DFT results

r2SCAN run on intrinsic stacking fault (ISF) on (111) in random fcc Cu0.75Ag0.25, before any segregation (remark: this method missed its lab check) finished: excess energy of the fault per unit area = 33.9 mJ/m²
RPBE on r2SCAN geometries run on cubic platinum (space group Fm-3m, no. 225), intrinsic SF on (111), normal strain of −3% across the plane (negative = compressive), σ_⊥ held at the resulting value and its work included (remark: not checked against measurements) finished: planar fault energy = 371 mJ/m²
r2SCAN run on InSb (space group F-43m), coherent twin boundary on (111), a rotation twin, under 3% compressive strain along the plane's normal, counting the work against that constant stress (remark: not checked against measurements) finished: planar fault energy = 21.5 mJ/m²
LDA on r2SCAN geometries run on hexagonal carborundum (space group P63mc, no. 186), (0001) SF with the Zhdanov sequence (3,3), 4H, Zhdanov sequence along the outward normal of the Si face (remark: not checked against measurements) finished: planar fault energy = 4.5 mJ/m²
HSE06 on r2SCAN geometries run on cubic aluminum monophosphide (space group F-43m, no. 216), intrinsic SF on (111) finished: planar fault energy = 18.8 mJ/m²
LDA on r2SCAN geometries run on hexagonal gallium mononitride (space group P63mc, no. 186), extrinsic stacking fault (ESF) on (0001) (remark: not checked against measurements) finished: planar fault energy = 62.0 mJ/m²
LDA on r2SCAN geometries run on cubic aluminium arsenide (space group F-43m, no. 216), (110) APB, after a lateral shift from the ideal structure (remark: not checked against measurements) finished: planar fault energy = 886 mJ/m²
r2SCAN run on cubic palladium (space group Fm-3m, no. 225), (111) coherent twin boundary, ε_∥ = −2% (biaxial, in-plane, tension positive) (remark: not checked against measurements) finished: planar fault energy = 65.3 mJ/m²
LDA on r2SCAN geometries run on hexagonal indium monophosphide (space group P63mc, no. 186), I_1 stacking fault on (0001) (remark: not checked against measurements) finished: planar fault energy = -13.5 mJ/m²
PBEsol on r2SCAN geometries run on hexagonal zinc monoxide (space group P63mc, no. 186), I_2 stacking fault on (0001), 2% biaxial tensile strain in the plane (remark: not checked against measurements) finished: planar fault energy = 82.4 mJ/m²
LDA on r2SCAN geometries run on cubic iridium (space group Fm-3m, no. 225), intrinsic SF on (111), 2% biaxial tensile strain in the plane (remark: not checked against measurements) finished: planar fault energy = 342 mJ/m²
HSE06 on r2SCAN geometries run on cubic germanium (space group Fd-3m, no. 227), (111) coherent twin boundary, 2% biaxial tensile strain in the plane (remark: not checked against measurements; the cell has little or no gap) finished: planar fault energy = 40.8 mJ/m²
LDA on r2SCAN geometries run on cubic aluminium nitride (space group F-43m, no. 216), intrinsic SF on (111) finished: planar fault energy = -155 mJ/m²
PBEsol on r2SCAN geometries run on CoAl (space group Pm-3m), antiphase boundary on (110), with a shift of 1/2[1-11], after sliding sideways from the ideal structure, under 2% compressive biaxial strain in the plane (remark: the same calculation in r2SCAN missed its lab check) finished: planar fault energy = 1077 mJ/m²
HSE06 on r2SCAN geometries run on hexagonal indium monoarsenide (space group P63mc, no. 186), I3 stacking fault, also called T2, on the (0001) plane (remark: not checked against measurements) finished: planar fault energy = -27.6 mJ/m²
LDA on r2SCAN geometries run on cubic zinc monoselenide (space group F-43m, no. 216), (111) coherent twin boundary, rotation-type twin, free-carrier density 10×10²⁰ e⁻/cm³ (remark: not checked against measurements) finished: planar fault energy = 15.1 mJ/m²
PBEsol on r2SCAN geometries run on Al (space group Fm-3m), intrinsic stacking fault on (111), under 3% tensile strain along the plane's normal, counting the work against that constant stress (remark: not checked against measurements) finished: planar fault energy = 104 mJ/m²
LDA on r2SCAN geometries run on cubic elemental silicon (space group Fd-3m, no. 227), (111) coherent twin boundary, ε_∥ = −2% (biaxial, in-plane, tension positive) (remark: not checked against measurements) finished: planar fault energy = -6.5 mJ/m²
HSE06 on r2SCAN geometries run on BAs (space group F-43m), antiphase boundary on (112), mean of two inequivalent boundaries (remark: not checked against measurements) finished: planar fault energy = 777 mJ/m²
LDA on r2SCAN geometries run on cubic elemental lead (space group Fm-3m, no. 225), hexagonal stacking band of 4 layers on (111), both boundaries taken together (remark: not checked against measurements) finished: planar fault energy = 99.6 mJ/m²
RPBE on r2SCAN geometries run on cubic iron monoaluminide (space group Pm-3m, no. 221), (110) APB, fault vector 1/2[1-11] (remark: the same calculation in r2SCAN missed its lab check) finished: planar fault energy = 234 mJ/m²
r2SCAN run on cubic rhodium aluminide (space group Pm-3m, no. 221), (110) APB, 1/2[1-11] shift, relaxed sideways from the ideal position, strained 3% in tension perpendicular to the fault, work against the constant load included (remark: this method missed its lab check) finished: planar fault energy = 534 mJ/m²
LDA on r2SCAN geometries run on hexagonal osmium (space group P63/mmc, no. 194), I_2 stacking fault on (0001) (remark: not checked against measurements) finished: planar fault energy = 791 mJ/m²
PBEsol on r2SCAN geometries run on cubic cadmium monosulfide (space group F-43m, no. 216), (111) coherent twin boundary, rotational twin (remark: not checked against measurements) finished: planar fault energy = -3.5 mJ/m²
HSE06 on r2SCAN geometries run on GaAs (space group F-43m), intrinsic stacking fault on (111), with 2×10²⁰ free electrons per cm³ (remark: not checked against measurements) finished: planar fault energy = 44.8 mJ/m²
LDA on r2SCAN geometries run on cubic copper (space group Fm-3m, no. 225), intrinsic SF on (111), stretched by 3% perpendicular to the plane, with the work term for that constant stress included (remark: not checked against measurements) finished: planar fault energy = 40.7 mJ/m²
PBEsol on r2SCAN geometries run on hexagonal elemental ruthenium (space group P63/mmc, no. 194), I_2 stacking fault on (0001), stretched by 3% perpendicular to the plane, with the work term for that constant stress included (remark: not checked against measurements) finished: planar fault energy = 505 mJ/m²
PBEsol on r2SCAN geometries run on tetragonal moly disilicide (space group I4/mmm, no. 139), (110)-plane stacking fault, fault vector 1/4[1-11], 3% tensile strain normal to the plane, including work against the constant stress (remark: the same calculation in r2SCAN missed its lab check) finished: planar fault energy = 366 mJ/m²
LDA on r2SCAN geometries run on cubic aluminium antimonide (space group F-43m, no. 216), (110) APB, after in-plane rigid-body translation from the ideal structure, free electron concentration 2×10²⁰ cm⁻³ (remark: not checked against measurements) finished: planar fault energy = 407 mJ/m²
PBEsol on r2SCAN geometries run on I2 stacking fault on (0001) in a random wurtzite Ga0.5Al0.5N alloy, before any segregation (remark: the same calculation in r2SCAN missed its lab check) finished: excess energy of the fault per unit area = 86.5 mJ/m²
LDA on r2SCAN geometries run on cubic gold (space group Fm-3m, no. 225), (111) coherent twin boundary, normal strain of −3% across the plane (negative = compressive), σ_⊥ held at the resulting value and its work included (remark: not checked against measurements) finished: planar fault energy = 26.5 mJ/m²
r2SCAN run on tetragonal tungsten silicide (space group I4/mmm, no. 139), (110)-plane stacking fault, 1/4[1-11] shift, biaxially stretched by 2% parallel to the fault (remark: this method missed its lab check) finished: planar fault energy = 417 mJ/m²